First-principles data

[r2SCAN meta-GGA] tetragonal Ga2GeHf (space group I4/mmm): electrons per atom (filled shells, Hf 5d) = 3.3, band centre from the Fermi level (filled shells, Hf 5d) = -3.25 eV, electrons per atom (filled shells, Ga 4s) = 1.0, band centre from the Fermi level (filled shells, Ga 4s) = -6.90 eV, electrons per atom (filled shells, Ga 4p) = 2.1, band centre from the Fermi level (filled shells, Ga 4p) = -4.47 eV
[r2SCAN+rVV10] trigonal ordered CdTe0.8Se0.2 (space group P3m1): electrons per atom (filled shells, Cd 4d) = 10, band centre from the valence band top (filled shells, Cd 4d) = -8.39 eV, electrons per atom (filled shells, Te 5s) = 1.9, band centre from the valence band top (filled shells, Te 5s) = -10.85 eV, electrons per atom (filled shells, Te 5p) = 5.1, band centre from the valence band top (filled shells, Te 5p) = -2.06 eV
[r2SCAN+U] monoclinic As2Ba2O10Pu (space group C2/m): electrons per atom (filled shells, As 4s) = 0.5, band centre from the valence band top (filled shells, As 4s) = -7.52 eV, electrons per atom (filled shells, As 4p) = 1.2, band centre from the valence band top (filled shells, As 4p) = -4.11 eV, electrons per atom (filled shells, O 2p) = 4.8, band centre from the valence band top (filled shells, O 2p) = -2.03 eV
[r2SCAN+rVV10] C18H15Br2NO2 (space group Pc): electrons per atom (filled shells, N 2p) = 3.7, band centre from the valence band top (filled shells, N 2p) = -6.15 eV, electrons per atom (filled shells, Br 4p) = 5.0, band centre from the valence band top (filled shells, Br 4p) = -2.93 eV
[r2SCAN meta-GGA] orthorhombic NiScZn2 (space group Cmcm): electrons per atom (filled shells, Sc 3d) = 2.1, band centre from the Fermi level (filled shells, Sc 3d) = -2.07 eV, electrons per atom (filled shells, Ni 3d) = 9.0, band centre from the Fermi level (filled shells, Ni 3d) = -1.95 eV, electrons per atom (filled shells, Zn 3d) = 10, band centre from the Fermi level (filled shells, Zn 3d) = -7.36 eV
[r2SCAN meta-GGA] hexagonal AuGaMn (space group P-6m2): electrons per atom (filled shells, Mn 3d) = 5.5, band centre from the Fermi level (filled shells, Mn 3d) = -3.44 eV, electrons per atom (filled shells, Au 5d) = 9.6, band centre from the Fermi level (filled shells, Au 5d) = -5.42 eV, electrons per atom (filled shells, Ga 4s) = 1.3, band centre from the Fermi level (filled shells, Ga 4s) = -6.96 eV
[r2SCAN+rVV10] monoclinic C10H18CuN2O8 (space group P21/c): electrons per atom (filled shells, N 2p) = 2.9, band centre from the valence band top (filled shells, N 2p) = -4.80 eV, electrons per atom (filled shells, H 1s) = 0.6, band centre from the valence band top (filled shells, H 1s) = -6.07 eV, electrons per atom (filled shells, Cu 3d) = 9.2, band centre from the valence band top (filled shells, Cu 3d) = -2.08 eV
[r2SCAN meta-GGA] rhombohedral O6PbRb2Se2 (space group R-3m): electrons per atom (filled shells, Rb 4p) = 6.0, band centre from the valence band top (filled shells, Rb 4p) = -9.63 eV, electrons per atom (filled shells, Pb 6s) = 1.9, band centre from the valence band top (filled shells, Pb 6s) = -5.63 eV, electrons per atom (filled shells, Pb 6p) = 0.9, band centre from the valence band top (filled shells, Pb 6p) = -3.67 eV
[r2SCAN meta-GGA] rhombohedral Ga3Ni4Zr (space group R-3m): electrons per atom (filled shells, Ga 4p) = 2.5, band centre from the Fermi level (filled shells, Ga 4p) = -4.02 eV
[r2SCAN+U] rhombohedral F6MnPt (space group R-3): electrons per atom (filled shells, Mn 3d) = 5.1, band centre from the valence band top (filled shells, Mn 3d) = -1.66 eV, electrons per atom (filled shells, Pt 5d) = 7.4, band centre from the valence band top (filled shells, Pt 5d) = -3.69 eV, electrons per atom (filled shells, F 2p) = 5.6, band centre from the valence band top (filled shells, F 2p) = -4.29 eV
[r2SCAN meta-GGA] tetragonal ordered CaPt2Ge1.5Si0.5 (space group P-4m2): electrons per atom (filled shells, Si 3p) = 3.0, band centre from the Fermi level (filled shells, Si 3p) = -3.94 eV
[r2SCAN meta-GGA] tetragonal BiSc2Sn3 (space group I41/amd): electrons per atom (filled shells, Bi 6s) = 1.7, band centre from the Fermi level (filled shells, Bi 6s) = -11.14 eV, electrons per atom (filled shells, Bi 6p) = 3.3, band centre from the Fermi level (filled shells, Bi 6p) = -3.37 eV
[r2SCAN meta-GGA] IrPtSn2 (space group Pmma): electrons per atom (filled shells, Pt 5d) = 9.0, band centre from the Fermi level (filled shells, Pt 5d) = -3.70 eV, electrons per atom (filled shells, Ir 5d) = 8.2, band centre from the Fermi level (filled shells, Ir 5d) = -2.72 eV, electrons per atom (filled shells, Sn 5s) = 1.4, band centre from the Fermi level (filled shells, Sn 5s) = -7.82 eV
[r2SCAN meta-GGA] hexagonal SSn3Zr5 (space group P63/mcm): electrons per atom (filled shells, S 3p) = 4.5, band centre from the Fermi level (filled shells, S 3p) = -5.68 eV
[r2SCAN+U] Pb2MnReO6 (space group C2/m): electrons per atom (filled shells, Re 5d) = 4.1, band centre from the Fermi level (filled shells, Re 5d) = -6.09 eV, electrons per atom (filled shells, O 2p) = 4.9, band centre from the Fermi level (filled shells, O 2p) = -4.77 eV
[r2SCAN+rVV10] C4H2ClN3O2 (space group Pna21): electrons per atom (filled shells, N 2p) = 3.0, band centre from the valence band top (filled shells, N 2p) = -4.22 eV, electrons per atom (filled shells, Cl 3p) = 5.0, band centre from the valence band top (filled shells, Cl 3p) = -2.41 eV
[r2SCAN+rVV10] monoclinic SnCl2·2H2O (space group P21/c): electrons per atom (filled shells, Sn 5s) = 1.9, band centre from the valence band top (filled shells, Sn 5s) = -3.85 eV, electrons per atom (filled shells, Sn 5p) = 1.1, band centre from the valence band top (filled shells, Sn 5p) = -2.45 eV, electrons per atom (filled shells, O 2p) = 5.0, band centre from the valence band top (filled shells, O 2p) = -5.05 eV
[r2SCAN+U] triclinic ClMnO6Se2Sm (space group P-1): electrons per atom (filled shells, Sm 5d) = 1.1, band centre from the valence band top (filled shells, Sm 5d) = -3.82 eV, electrons per atom (filled shells, Mn 3d) = 5.2, band centre from the valence band top (filled shells, Mn 3d) = -2.31 eV, electrons per atom (filled shells, Se 4p) = 2.1, band centre from the valence band top (filled shells, Se 4p) = -5.44 eV
[r2SCAN meta-GGA] LaBO3 (space group Ama2): electrons per atom (filled shells, La 5d) = 1.1, band centre from the valence band top (filled shells, La 5d) = -3.04 eV, electrons per atom (filled shells, La 4f) = 0.2, band centre from the valence band top (filled shells, La 4f) = -1.90 eV, electrons per atom (filled shells, B 2p) = 1.0, band centre from the valence band top (filled shells, B 2p) = -4.21 eV
[r2SCAN meta-GGA] orthorhombic CaH8La2 (space group Immm): electrons per atom (filled shells, La 5d) = 2.0, band centre from the valence band top (filled shells, La 5d) = -2.85 eV, electrons per atom (filled shells, La 4f) = 0.2, band centre from the valence band top (filled shells, La 4f) = -1.73 eV, electrons per atom (filled shells, H 1s) = 1.2, band centre from the valence band top (filled shells, H 1s) = -2.68 eV
[r2SCAN+U] monoclinic MoO7P2 (space group P21): electrons per atom (filled shells, Mo 4d) = 3.7, band centre from the valence band top (filled shells, Mo 4d) = -3.80 eV, electrons per atom (filled shells, P 3p) = 1.1, band centre from the valence band top (filled shells, P 3p) = -6.49 eV, electrons per atom (filled shells, O 2p) = 5.0, band centre from the valence band top (filled shells, O 2p) = -4.12 eV
[r2SCAN meta-GGA] tetragonal Gd2Ge2In (space group P4/mbm): electrons per atom (filled shells, Gd 5d) = 2.2, band centre from the Fermi level (filled shells, Gd 5d) = -2.52 eV, electrons per atom (filled shells, Gd 4f) = 7.1, band centre from the Fermi level (filled shells, Gd 4f) = -5.55 eV, electrons per atom (filled shells, In 5s) = 1.1, band centre from the Fermi level (filled shells, In 5s) = -5.62 eV
[r2SCAN meta-GGA] Y5Ni3 (space group P63/mcm): electrons per atom (filled shells, Y 4d) = 2.1, band centre from the Fermi level (filled shells, Y 4d) = -1.73 eV, electrons per atom (filled shells, Ni 3d) = 8.9, band centre from the Fermi level (filled shells, Ni 3d) = -1.92 eV
[r2SCAN meta-GGA] tetragonal Cu2Hf2In (space group P4/mbm): electrons per atom (filled shells, In 5p) = 2.7, band centre from the Fermi level (filled shells, In 5p) = -3.08 eV
[r2SCAN meta-GGA] monoclinic La2PdSi2 (space group C2/m): electrons per atom (filled shells, Si 3p) = 2.9, band centre from the Fermi level (filled shells, Si 3p) = -2.40 eV
[r2SCAN meta-GGA] rhombohedral BaP6Rh12 (space group R-3m): electrons per atom (filled shells, Ba 5p) = 6.0, band centre from the Fermi level (filled shells, Ba 5p) = -13.77 eV, electrons per atom (filled shells, Rh 4d) = 8.2, band centre from the Fermi level (filled shells, Rh 4d) = -3.06 eV, electrons per atom (filled shells, P 3p) = 3.4, band centre from the Fermi level (filled shells, P 3p) = -5.80 eV
[r2SCAN+rVV10] rhombohedral Au3Pd3Te8 (space group R-3m): electrons per atom (filled shells, Pd 4d) = 9.1, band centre from the Fermi level (filled shells, Pd 4d) = -3.91 eV, electrons per atom (filled shells, Au 5d) = 9.6, band centre from the Fermi level (filled shells, Au 5d) = -4.82 eV, electrons per atom (filled shells, Te 5s) = 1.9, band centre from the Fermi level (filled shells, Te 5s) = -11.86 eV
[r2SCAN meta-GGA] tetragonal Cu2LaPSi (space group I4mm): electrons per atom (filled shells, La 5d) = 2.3, band centre from the Fermi level (filled shells, La 5d) = -3.61 eV, electrons per atom (filled shells, La 4f) = 0.2, band centre from the Fermi level (filled shells, La 4f) = -2.27 eV, electrons per atom (filled shells, Cu 3d) = 9.7, band centre from the Fermi level (filled shells, Cu 3d) = -3.93 eV
[r2SCAN meta-GGA] tetragonal B2MoRu5Zr2 (space group P4/mbm): electrons per atom (filled shells, B 2p) = 2.5, band centre from the Fermi level (filled shells, B 2p) = -4.38 eV
[r2SCAN meta-GGA] CsKTcF6 (space group P-31c): electrons per atom (filled shells, Cs 5p) = 6.0, band centre from the valence band top (filled shells, Cs 5p) = -6.65 eV, electrons per atom (filled shells, K 3p) = 6.0, band centre from the valence band top (filled shells, K 3p) = -11.86 eV, electrons per atom (filled shells, Tc 4d) = 4.5, band centre from the valence band top (filled shells, Tc 4d) = -3.16 eV
[r2SCAN meta-GGA] Mn5Si (space group P4/mmm): electrons per atom (filled shells, Mn 3d) = 5.7, band centre from the Fermi level (filled shells, Mn 3d) = -3.04 eV, electrons per atom (filled shells, Si 3p) = 3.0, band centre from the Fermi level (filled shells, Si 3p) = -5.20 eV
[r2SCAN+rVV10] Cs2KAu3As2 (space group R-3m): electrons per atom (filled shells, Cs 5p) = 6.0, band centre from the valence band top (filled shells, Cs 5p) = -9.02 eV, electrons per atom (filled shells, K 3p) = 6.0, band centre from the valence band top (filled shells, K 3p) = -15.44 eV, electrons per atom (filled shells, Au 5d) = 9.7, band centre from the valence band top (filled shells, Au 5d) = -3.46 eV